DFT results

Within DFT (r2SCAN), a (100) slab of K2NaScF6 (space group I4/m) (11.9 Å film) is found to have a surface energy of 0.7 J/m².
A (010) slab of Rb2LiVS4 (space group Fddd) (6.5 Å film) was studied in CHGNet 0.3.0+D3(BJ) (machine-learned potential), where its surface energy equals 0.2 J/m².
A (100) slab of CsLi2Sb (space group Pmmn) (9.5 Å film) was studied in hybrid DFT (HSE06), where its surface energy equals 0.4 J/m².
Within DFT (r2SCAN), the (001) surface of RbSbO2 (space group C2/c) (4.7 Å film) is found to have a surface energy of 0.3 J/m².
A (110) slab of Mg2ZnS2Se (space group Cmc21) (18.0 Å film) was studied in DFT-PBEsol, where its surface energy equals 0.5 J/m².
Within OFR2, a (100) slab of Pd2Zn5 (space group P4/mbm) (13.1 Å film) (remark: doubtful: it includes the strain energy of another functional's geometry) is found to have a surface energy of 1.3 J/m².
The (001) surface of K2NbCl2Br4 (space group C2/m) (5.9 Å film) was studied in PET-OMAD-S (machine-learned potential), where its surface energy equals 0.1 J/m².
The (010) surface of Y8ZnAl2 (space group C2/m) (7.6 Å film) was studied in HISS (remark: doubtful: it includes the strain energy of another functional's geometry), where its surface energy equals 1.1 J/m².
A (100) slab of Ir3RhAl4 (space group I4/mmm) (8.4 Å film) was studied in hybrid DFT (HSE06) (remark: doubtful: it includes the strain energy of another functional's geometry), where its surface energy equals 2.2 J/m².
A (100) slab of CaY2O2 (space group I4/mmm) (7.8 Å film) was studied in SevenNet-0 (machine-learned potential), where its surface energy equals 0.5 J/m².
Within DFT (r2SCAN), a (010) slab of ordered W0.6Mo0.4 (space group Fmmm) (8.9 Å film) is found to have a surface energy of 3.3 J/m².
Within DFT-PBEsol, a (100) slab of TaW2B4 (space group Immm) (7.7 Å film) is found to have a surface energy of 3.5 J/m².
Within DFT-PBEsol, the (11-20) surface of RhCo3Pt (space group R3m) (5.2 Å film) is found to have a surface energy of 2.5 J/m².
Within r2SCAN+SOC, a (100) slab of Fr2RbNbTe4 (space group I-42m) (9.2 Å film) (remark: doubtful: it includes the strain energy of another functional's geometry) is found to have a surface energy of 0.1 J/m².
Within HSEsol, a (100) slab of Zr3Fe (space group Cmcm) (4.9 Å film) (remark: doubtful: it includes the strain energy of another functional's geometry) is found to have a surface energy of 1.5 J/m².
Within hybrid DFT (HSE06), the (001) surface of ScMnGe (space group P4/nmm) (13.4 Å film) (remark: doubtful: it includes the strain energy of another functional's geometry) is found to have a surface energy of 1.1 J/m².